Computed values

The (10$\bar{1}$0) surface of Sc$_2$S$_3$ (scandium sesquisulfide) (R$\bar{3}$c, no. 167) (5.5 Å film) was studied in r2SCAN+rVV10, where its surface energy equals 1.06 J/m². B substituting for Ge (next to 4 Sn) in Sn$_5$Ge$_7$ (P3, no. 143) (1 in 21) was studied in vdW-DF2, where its density of states within about 0.4 eV of the Fermi level equals 0.143 states/eV per atom. Within r2SCAN+rVV10, F substituting for O (4-fold site) in Cu$_2$ZnSiO$_4$ (C2/m, no. 12) (1 in 16) is found to have a substitution energy of 1.04 eV. Within DFT-r2SCAN, CaAuAl2 (Cmcm) is found to have a lattice constant a of 4.340 Å, a lattice constant b of 10.45 Å and a lattice constant c of 7.089 Å. Within DD-PBE0, SrGa$_2$S$_2$Se$_2$ (Cccm, no. 66) is found to have a calculated widest gap near the Fermi level of 3.505 eV and a calculated gap between filled and empty levels of 3.505 eV. Within DFT-r2SCAN, neutral interstitial Li in Al$_3$N$_2$As (P3m1, no. 156) (36-atom cell, from the pure elements) is found to have a defect formation energy of 0.37 eV. Within DFT-r2SCAN, vanadium substituting for Zr in ZrGe$_2$O$_6$ (C2/c, no. 15) (1 in 4) is found to have a net spin moment of the cell of 1 μB and a largest spin moment on one atom of 0.834 μB. The (110) surface of La3Ag4Sn2Ge2 (C2/m) (6.5 Å film) was studied in r2SCAN+SOC, where its density of states within about 0.2 eV of the Fermi level equals 0.745 states/eV per atom. Within MACE-MPA-0 (machine-learned potential), MnFeCo$_4$Pd$_2$Ni$_8$ (Fmmm, no. 69) is found to have an energy of formation of 0.01 eV per atom. Within HISS, vanadium substituting for Mn in TaMn$_4$Rh (F$\bar{4}$3m, no. 216) (1 in 16) (remark: doubtful: the cell isn't fully relaxed) is found to have a density of states within about 0.4 eV of the Fermi level of 0.396 states/eV per atom. Within DFT-PBEsol, Sb substituting for Fe (site 4 of 4) in Fe$_{13}$Ge$_3$ (Pm$\bar{3}$m, no. 221) (1 in 26) is found to have a lattice constant a of 5.702 Å, a mean distance from the doped site to its 8 nearest neighbours of 2.615 Å and a change in volume per atom of 4.048 %. Within DFT-PBEsol, Mg$_6$Pt$_5$Ag (P2/m, no. 10) is found to have an energy of formation of -0.73 eV per atom. Within PET-OMat-S (machine-learned potential), the MgZnTe$_2$(001) surface (Pnma, no. 62) (11.5 Å film) is found to have a surface energy of 0.28 J/m². SrCa2Zn5Ga4 (C2) was studied in SG4, where its volume equals 19.0 Å³ per atom. A neutral P vacancy defect in KBPO$_4$F (Cc, no. 9) (48-atom cell) was studied in PBEsol+D3(BJ), where its net spin moment of the cell equals 1 μB and its largest spin moment on one atom equals 0.757 μB. Within DFT-PBEsol, Al$_3$PAsSb (C222$_1$, no. 20) (remark: doubtful) is found to have a static permittivity of 12.2. TaMnGe (P-62m) was studied in PBEsol+DMFT, where its largest lasting moment of a d shell in the paramagnet equals 1.054 μB and its largest instantaneous moment of a d shell equals 2.215 μB. Ti$_3$FeCoIr (I4/mmm, no. 139) was studied in PBEsol+DMFT, where its largest lasting moment of a d shell in the paramagnet equals 0.802 μB, its largest instantaneous moment of a d shell equals 1.766 μB and its mass enhancement of the quasiparticles equals 1.968. BaSrS$_{12}$ (C2, no. 5) was studied in TPSSh, where its calculated band gap equals 2.30 eV. Se substituting for O (site 1 of 3) in gamma-trititanium pentaoxide (1 in 20) was studied in MS-B86bl (remark: doubtful: it includes the strain energy of another functional's geometry), where its substitution energy equals 5.30 eV. Within DFT-r2SCAN, the CsYCdBr$_6$(11$\bar{2}$0) surface (P312, no. 149) (3.6 Å film) is found to have an ionization potential of 6.69 eV. Y$_2$Co$_2$Ga (P4/mbm, no. 127) was studied in DFT-r2SCAN (remark: doubtful: it relaxed to a cell whose proportions differ from the given one's by over 8%), where its volume equals 19.2 Å³ per atom. Within rSCAN, Pb$_2$MgGeS$_4$ (Pmm2, no. 25) is found to have a volume of 22.7 Å³ per atom. A sheet of CoSI (C2/m) (1 layer) was studied in r2SCAN+rVV10, where its cleavage energy equals 0.30 J/m². the arsenopyrite-type FeAsSe(010) surface (8.7 Å film) was studied in DFT-r2SCAN, where its work function equals 4.71 eV. A neutral vanadium vacancy defect (site 2 of 3) in V$_6$WMo (P4/mmm, no. 123) (32-atom cell) was studied in DFT-PBEsol, where its density of states within about 0.4 eV of the Fermi level equals 1.330 states/eV per atom. Within r2SCAN+SOC, the SrAuBi$_2$(100) surface (P4/nmm, no. 129) (9.5 Å film) is found to have a density of states within about 0.2 eV of the Fermi level of 0.524 states/eV per atom. Cr substituting for vanadium (site 2 of 2) in V$_4$InC$_2$As (P$\bar{6}$m2, no. 187) (1 in 16) was studied in r2SCAN+rVV10, where its density of states within about 0.4 eV of the Fermi level equals 0.616 states/eV per atom. Within HISS, a neutral I vacancy defect (site 2 of 2) in CuFeI$_4$ (C2, no. 5) (36-atom cell) (remark: doubtful) is found to have a calculated widest gap near the Fermi level of 1.788 eV. Within SOGGA, a two-dimensional structure of ZrCl (zirconium(I) chloride) is found to have a density of states within about 0.4 eV of the Fermi level of 0.477 states/eV per atom. the Al$_5$P$_4$Sb(100) surface (I$\bar{4}$, no. 82) (13.3 Å film) was studied in DFT-HSE06, where its surface energy equals 1.43 J/m². In$_4$NAs$_3$ (Amm2, no. 38) was studied in DFT-HSE06, where its density of states within about 0.4 eV of the Fermi level equals 0.108 states/eV per atom.